First-principles data

## CF4/Rh(100)
rev-vdW-DF2 results
max. F-C bond length (adsorbate): 1.34 angstrom